DFT results

According to HISS, a Si dangling bond back-bonded to two C and one O near the SiO2/3C-SiC(001) interface (0.8 Å into the 3C-SiC from interface 1, total charge +1, reaction: Si-H + H on an anion → bare Si + H2) (remark: one path at one site in one model; a higher saddle may be missing; the same calculation in HSE06 missed its lab check) has an E_a,fwd of 1.38 eV and an E_TS − E_FS of 1.00 eV.
At the HSE level, Si dangling bond back-bonded to two Si and one O near the HfO2/Si(001) interface (0.4 Å into the Si from interface 1, the upper (001) face of Si against HfO2, total charge 0, reaction: Si-H + H′2 → Si-H′ + HH′) (remark: one path at one site in one model; this method missed its lab check) shows an E_a,fwd of 2.06 eV.